{"formula": "monoclinic Zn6SSe2Te3", "sg": "Pm, no. 6", "xc": "Stillinger-Weber (force field)", "bulk modulus [GPa]": 79}
{"formula": "hexagonal Mg-Co-Sn compound Mg2CoSn", "sg": "P63/mmc, no. 194", "case": "+1% biaxial strain in the (0001) plane", "xc": "PET-OMat-S (machine-learned potential)", "energy relative to the unstrained cell [meV/atom]": 2.033, "mean in-plane stress, positive in tension [GPa]": 1.746}
{"formula": "tetragonal Mn-Pt compound MnPt3", "sg": "P4/mmm, no. 123", "case": "+1.6% biaxial strain in the (001) plane", "xc": "r²SCAN", "calculated band gap [eV]": 0.0}
{"formula": "tetragonal Fe-Cu-Pd-Ru compound Fe6Cu3PdRu2", "sg": "P4/mmm, no. 123", "xc": "PET-OMat-S (machine-learned potential)", "volume [Å³ per atom]": 12}
{"formula": "Rb3PoF", "sg": "Pm-3m", "xc": "mBEEF", "calculated band gap [eV]": 2.3}
{"formula": "rhombohedral NaBrF2", "sg": "R-3m, no. 166", "case": "at 10 GPa", "xc": "HSE06", "volume [Å³ per atom]": 15}
{"formula": "orthorhombic magnesium silver aluminum sulfide Mg2AgAlS4", "sg": "Fmm2, no. 42", "xc": "SOGGA11", "volume [Å³ per atom]": 23}
{"formula": "monoclinic cesium barium zinc selenide Cs2BaZn2Se4", "sg": "C2/m, no. 12", "xc": "SevenNet-0+D3(BJ) (machine-learned potential)", "lowest optical phonon at the zone centre (negative if imaginary) [cm⁻¹]": 37.95}
{"formula": "monoclinic Pb2H6Zn", "sg": "P21/c, no. 14", "xc": "r2SCAN+rVV10", "volume [Å³ per atom]": 15}
{"formula": "tetragonal Ba-Al compound BaAl4", "sg": "I4/mmm, no. 139", "case": "+1.5% biaxial strain in the (001) plane", "xc": "PET-OMAD-S (machine-learned potential)", "volume [Å³ per atom]": 23}
{"formula": "rhombohedral LaYSbBi", "sg": "R3m, no. 160", "case": "-2% uniaxial strain along [11-20]", "xc": "BEEF-vdW", "density of states within about 0.2 eV of the Fermi level [states/eV per atom]": 0.152, "mean Fermi velocity [10⁵ m/s]": 5.281}
{"formula": "monoclinic ordered WSe1.25Te0.75", "sg": "Cm, no. 8", "xc": "r2SCAN+D3(BJ)", "remark": "doubtful", "electron effective mass [electron masses]": 0.50}